{"formula": "ordered Hf₀.₅Zr₀.₅O₂", "sg": "Pc", "case": "Ta–H complex (Ta_{Hf}–Hᵢ), net magnetization 1 μB (q = -1), 0 μB (q = -2), metastable geometry for q = -2", "xc": "HISS", "mass-weighted displacement ΔQ between the charge states (-1/-2) [amu^½ Å]": 5.26, "largest displacement of an atom between the charge states (-1/-2) [Å]": 0.25}
{"formula": "trisilylamine adsorbed on hydroxylated bixbyite In2O3(111), with 3.4 bridging OH per nm²", "case": "coverage 0.56 per nm², intact", "xc": "rev-vdW-DF2//r²SCAN+rVV10", "remark": "not checked against measurements; at best metastable, as a reacted form is lower in r2SCAN+rVV10; a bond of the surface opens", "adsorption energy (negative if bound) [eV]": -0.92}
{"formula": "pristine cobalt (0001) substrate", "case": "C atom (bonded to N and 2 C, and to Co of the surface) of intact adsorbed benzotriazole, adsorbed at an areal density of 1.19/nm²", "xc": "r²SCAN ΔSCF on r²SCAN+rVV10 geometries", "remark": "its lab check passed, but had no case like this", "core-level C 1s binding energy (from the Fermi level, calibrated to one measured line) [eV]": 285.42}
{"formula": "4H-SiC", "sg": "P6₃mc", "case": "Cl–N complex (Cl_{C}–Nᵢ), minimum-energy configuration at every charge state", "xc": "DD-r²SCAN", "remark": "not checked against measurements", "lowest principal value of the elastic dipole (positive if it expands the crystal) (charge 0) [eV]": 10.6, "middle principal value of the elastic dipole (positive if it expands the crystal) (charge 0) [eV]": 10.6, "highest principal value of the elastic dipole (positive if it expands the crystal) (charge 0) [eV]": 50.9}
{"formula": "W self-diffusion along the coincidence interface of W(001) with TiN(001)", "case": "periodic interface cell with 8:9 surface cells, 45° between the lattices, TiN strain -0.2% × -0.2%", "xc": "PBEsol", "remark": "the same calculation in r2SCAN missed its lab check; an idealized interface", "activation energy including any defect formation (along [010]) [eV]": 3.43, "activation energy including any defect formation (along [-100]) [eV]": 3.43}
{"formula": "tetragonal rutile SnO₂", "case": "Ru dopant on a Sn site, charge +1, spin 3/2, about D2h symmetry, nucleus: O with 1 Ru at 1.95 Å and 2 Sn at 2.11 to 2.13 Å, 1.95 Å from the atom with the most spin, mean of 4 alike", "xc": "DD-PBE0 on HSE06 geometries", "isotropic ¹⁷O hyperfine coupling a [MHz]": -3.38, "axial ¹⁷O hyperfine coupling b (A∥ = a + 2b) [MHz]": -5.21, "quadrupole coupling eQVzz/h of ¹⁷O [MHz]": 5.95, "net spin on the atom (in its Voronoi cell) [electrons]": 0.129}
{"formula": "single Ag dopant replacing a host atom 0.3 Å under the Ru(10-11) surface", "xc": "rev-vdW-DF2", "remark": "this method missed its lab check on pure metals", "substitution energy (Ag taken from solid Ag, Ru returned to solid Ru) [eV]": 0.26, "segregation energy (from the like site 4.4 Å deep, negative if this site is favored) [eV]": -1.50}
{"formula": "reaction Ta(CH3O)N* + H* → TaN* + CH3OH* on N-terminated ε-TaN(10-11)", "xc": "r²SCAN+rVV10//rev-vdW-DF2", "remark": "this method puts whole depositions too far uphill", "reaction energy (each species adsorbed separately) [eV]": 1.98}
{"formula": "ZrSiO₄", "sg": "I4₁/amd", "case": "K dopant on a Si site", "xc": "r²SCAN with HSE06 band edges + a polaron self-interaction correction", "remark": "a charge may not be stable; such peaks were too low in GaN", "emission peak if radiative (electron capture at charge -2) [eV]": 1.94}
{"formula": "H loss from adsorbed SiH₃N(CH₃)₂ to give SiH₂N(CH₃)₂* and H* on the Co/Si termination of CoSi(100) after preadsorption of 3.4 N(CH₃)₂/nm²", "case": "simulation cell of 1.17 nm² in the surface plane", "xc": "r²SCAN+rVV10//rev-vdW-DF2", "remark": "the same calculation in rev-vdW-DF2 missed its lab check on clean surfaces' barriers; the layer rearranges into a higher form than its reference, and a lower one may exist; the slab's lower magnetic state isn't used", "energy of the transition state relative to the gas-phase reactant [eV]": -1.43, "energy of the transition state less that on the clean surface, both relative to the gas [eV]": 0.82}
{"formula": "C2H4 adsorbed on hydroxylated monoclinic HfO2(-111), with 2.3 terminal OH, 2.3 bridging OH and 2.3 H2O per nm²", "case": "coverage 0.76 per nm², intact", "xc": "r²SCAN+rVV10", "deformation energy of the surface [eV]": 0.07, "deformation energy of the adsorbate [eV]": 0.00, "interaction energy of the deformed adsorbate and surface [eV]": -0.53, "nonlocal dispersion term of the adsorption energy [eV]": -0.22, "zero-point energy change on adsorption [eV]": 0.06, "highest harmonic wavenumber of the adsorbate [cm-1]": 3230}
{"formula": "t-ZrO₂:Ga (P42/nmc) with 6.25% Ga on the cation sublattice and 1.56% charge-compensating V_O on the O sublattice", "case": "in-plane cell vectors of the polar phase's (001) plane scaled by -2% biaxial strain, own orientation of lowest energy, one special quasi-random Zr₃₀Ga₂O₆₃ cell", "xc": "HSE06 on r²SCAN+rVV10 geometries", "remark": "the same calculation in r2SCAN+rVV10 missed its lab check", "energy relative to the polar Pca21 film [meV per formula unit]": -8.6}
{"formula": "amorphous phase of In-Ga-Zn-O with 2:1:2 cation stoichiometry", "case": "Zn atom (bonded to 4 O; 2.32 Å from the defect) at an O vacancy (charge 0; the missing O was bonded to 1 In and 3 Zn; nearest metals Zn at 1.5 Å, In at 1.9 Å, Zn at 2.3 Å, Zn at 2.5 Å and Zn at 3.7 Å)", "xc": "LAK on r²SCAN geometries", "remark": "such values missed their lab check; a learned potential made the glass", "quadrupole coupling C_Q of ⁶⁷Zn [MHz]": -21.7}
{"formula": "an extra Co atom in phosphosilicate glass with one P to eight Si", "case": "charge +1, Fermi level at mid-gap, mean over cells' lowest sites", "xc": "DD-PBE0 on r²SCAN geometries", "remark": "not checked against measurements; the glass is a bond-switching model", "solution energy (against a free Co atom) [eV]": -2.33}
{"formula": "reaction Mo(CH2CHCH2)Cp(CO)2* → Mo(CH2CCH2)Cp(CO)2* + H* on Mo(321)", "xc": "harmonic transition-state theory on optB88-vdW//rev-vdW-DF2", "remark": "the same calculation in rev-vdW-DF2 missed its lab check on barriers; an adsorbate's ring lies on the surface, and has nearly left its metal; the barrier may be too low, as DFT didn't follow the whole path; the barrier may be far too high, as the path may not begin at the reactant's lowest pose", "log10 of the forward rate constant in s⁻¹ (200 °C)": 7.2, "log10 of the forward rate constant in s⁻¹ (300 °C)": 8.2, "log10 of the forward rate constant in s⁻¹ (400 °C)": 9.0}
{"formula": "gaseous Ti(OMe)3(OMe2)", "case": "name: (dimethyl ether)trimethoxotitanium", "xc": "ωB97M-V//ωB97X-D3(BJ)", "remark": "not checked against measurements", "adiabatic ionization energy [eV]": 5.07}
{"formula": "first transition state in the aqueous cleavage of the Ga-O bond of Ga(OH)2(H2O)-OZn(OH)(H2O)2 (a cluster model of an oxide of In, Ga, Zn or Sn, such as IGZO or ITO) by HF", "case": "3 further explicit waters, etchant at 1 mol/L, a path on which the metal first binds the new group; at this point: Ga-F forms", "xc": "B3LYP-D4/C-PCM", "magnitude of the imaginary frequency [cm-1]": 86}
{"formula": "amorphous phase of In-Ga-Zn-O with 1:1:4 cation stoichiometry", "case": "Zn atom (bonded to 4 O at 1.89 to 2.07 Å), pristine, quenched model 6", "xc": "r2SCAN", "remark": "such values missed their lab check; a learned potential made the glass; the sign means little, as η is near 1", "quadrupole coupling C_Q of ⁶⁷Zn [MHz]": 22.4, "field-gradient asymmetry η": 0.99}
{"formula": "reaction Cu(acac)2(g) + O3(g) → Cu(s) + Hacac(g) + CH3C(O)CHO(g) + CH2CO(g) + O2(g)", "case": "Hacac: acetylacetone (enol), acac: acetylacetonate", "xc": "rev-vdW-DF2", "remark": "this method missed its lab check, putting depositions too far uphill", "electronic reaction energy [eV]": -1.44, "reaction free energy with each gas at 1 bar (200 °C) [eV]": -3.30, "reaction free energy with each gas at 1 bar (300 °C) [eV]": -3.65, "reaction free energy with each gas at 1 bar (400 °C) [eV]": -3.99}
{"formula": "Si-terminated HfSi(210) (lattice constants b < c < a) with adsorbed SiF₃", "xc": "rev-vdW-DF2", "remark": "this method missed its lab check", "formation energy (against HF(g), SiH4(g) and H2(g)) [eV]": -4.77}
{"formula": "hydroxyl-covered (0001) face of alpha-Al₂O₃ with 15.3 bridged OH groups/nm²", "case": "band of the O-H stretch of hydrogen-bonded OH bonded to two Al and Zn (the higher in wavenumber of 2 such; one mode per cell) at the reacting site after the step O-SiMe3* + ZnEt2 → O-ZnEt* + SiMe3Et (earlier: SiMe3(NMe2) binds at O-H and loses NMe2 as HNMe2), lateral cell size 1.4 nm²", "xc": "r²SCAN+rVV10", "remark": "such values missed their lab check in r2SCAN+rVV10; the product may have lower forms", "harmonic wavenumber [cm-1]": 3584, "harmonic wavenumber with D in place of H [cm-1]": 2611}
{"formula": "a-WO₃", "case": "reaction W-O + HCl → W-Cl + H-O of one molecule with one W-O bond, in the product state after cleavage of one typical W–O bond (length 1.81 Å, W–O–W angle 124°, W center bound to 4 O, departing O to 2 W)", "xc": "r²SCAN+rVV10", "remark": "a learned potential made the glass; its cells are open ones, with large voids; the attacked bond doesn't fully break", "distance from the attacked W to the leaving O [Å]": 2.06, "distance from the attacked W to the molecule's Cl [Å]": 2.32, "distance from the molecule's Cl to the transferred H [Å]": 3.59, "distance from the leaving O to the transferred H [Å]": 0.98}
{"formula": "solid Zr(C6H10NO)2(NEt2)2 (C6H10NO has SMILES CN=C(C)C=C(C)[O-])", "case": "molecular crystal, sp. gr. C2/c, Z(primitive) = 2", "xc": "r²SCAN-D4//rev-vdW-DF2", "remark": "the same calculation in rev-vdW-DF2 missed its lab check on differences between like compounds", "sublimation enthalpy at 298 K [kJ/mol]": 116.4}
{"formula": "I loss from AlI₃* to give AlI₂* and I* on the Al-terminated (110) facet of Al₃Ti already carrying 10.0 Cl adatoms per nm²", "case": "simulation cell of 1.4 nm² in the surface plane", "xc": "harmonic transition-state theory on optB88-vdW//rev-vdW-DF2", "remark": "the same calculation in rev-vdW-DF2 missed its lab check on clean surfaces' barriers; the layer has a lower arrangement that the search missed; the surface itself rearranges; may include a further rebuilding of the surface; may be too fast, as any rise to the separated fragments isn't counted", "log10 of the reaction probability per collision from the gas (300 °C, if the layer doesn't block it)": -7.5}
{"formula": "O interstitial (O_i) near the interface, o-HfO₂(100) on a-SiO₂", "case": "1.2 Å from interface 1 in a-SiO₂, bonded to 2 O for q = +2 and to 1 Hf + 1 Si for q = -2", "xc": "TASK", "remark": "one site in one model; includes a wider rearrangement of the stack; the defect moves or rebonds away from this site; its depth differs with its charge; the same calculation in HSE06 missed its lab check", "effective correlation energy U (charge +1) [eV]": 1.78, "effective correlation energy U (charge 0) [eV]": 0.22}
{"formula": "the reaction Si3H8* → SiH3SiHSiH3* + H* on Si-terminated tetragonal WSi2(112) precovered with 14.5 Si per nm²", "case": "1.24 nm² cell", "xc": "harmonic transition-state theory on RPBE//rev-vdW-DF2", "remark": "the surface itself rearranges; the layer rearranges into a lower form than its reference; the search may have missed a lower arrangement of the layer", "log10 of the reaction probability per collision from the gas (300 °C)": -9.4}
{"formula": "polar orthorhombic (Pca21) Hf0.5Zr0.5O2 with Ca on 6.25% of the cation sites and compensating vacancies on 3.12% of the O sites", "case": "(001) film at -2% biaxial strain, one quasi-random Hf15Zr15Ca2O62 cell, uniform polarization reversal with oxygen crossing the cation planes, through Pbcm", "xc": "HSE06 on r²SCAN+rVV10 geometries", "remark": "not checked against measurements", "switching barrier [meV per formula unit]": 146.4}
{"formula": "Nb", "sg": "Im-3m", "case": "H-N interstitial pair, 108-site supercell, pair separation 3.38 Å, 1 common host neighbor, H coordinated by 4 Nb and N by 6 Nb", "xc": "r2SCAN", "remark": "not checked against measurements; the interaction reaches far, so further shells and periodic images may matter", "binding energy (positive if they attract) [eV]": 0.005}
{"formula": "near-interface Ge dangling bond (back bonds: 2 Ge, 1 O) in GeO₂ on Ge(001)", "case": "0.9 Å into the Ge from interface 1, total charge 0, reaction: Ge• + NH3 → Ge-NH2 + H", "xc": "r2SCAN", "remark": "one path at one site in one model; the bonds that change differ from those named; the released atom ends up bonded, not free; not checked against measurements", "forward barrier [eV]": 1.60, "reverse barrier [eV]": 0.17, "reaction energy (final less initial state) [eV]": 1.42}
{"formula": "GaPtSc", "sg": "Pnma", "xc": "r2SCAN", "remark": "not checked against measurements", "share of the projected density of states at the Fermi level (Sc s orbitals) [%]": 1, "share of the projected density of states at the Fermi level (Sc p orbitals) [%]": 2, "share of the projected density of states at the Fermi level (Sc d orbitals) [%]": 43, "share of the projected density of states at the Fermi level (Pt s orbitals) [%]": 2, "share of the projected density of states at the Fermi level (Pt p orbitals) [%]": 4, "share of the projected density of states at the Fermi level (Pt d orbitals) [%]": 15}
{"formula": "c-Si", "case": "substitutional Br, charge state +2, 1 unpaired electron, free-carrier scattering neglected, defect concentration 1 × 10²⁰ cm⁻³", "xc": "r²SCAN + T-matrix and Boltzmann transport", "remark": "this method missed its lab check on dopants that give free carriers; leaves out scattering by the defect's spin or reorientation; rough, as an atom is too loosely held to be harmonic", "mean phonon-defect scattering rate (1 THz) [ns⁻¹]": 1.2, "mean phonon-defect scattering rate (1.5 THz) [ns⁻¹]": 100, "mean phonon-defect scattering rate (2 THz) [ns⁻¹]": 38, "mean phonon-defect scattering rate (3 THz) [ns⁻¹]": 130, "mean phonon-defect scattering rate (4 THz) [ns⁻¹]": 160, "mean phonon-defect scattering rate (6 THz) [ns⁻¹]": 100}
{"formula": "the reaction Ni(CO)4(g) + 2 SiH3Cl(g) → NiSi(s) + SiH2Cl2(g) + 4 CO(g) + 2 H2(g)", "xc": "optB88-vdW//rev-vdW-DF2", "remark": "this method missed its lab check, putting depositions too far uphill", "electronic reaction energy [eV]": 1.65, "reaction free energy with each gas at 1 bar (200 °C) [eV]": -0.98, "reaction free energy with each gas at 1 bar (300 °C) [eV]": -1.47, "reaction free energy with each gas at 1 bar (400 °C) [eV]": -1.97}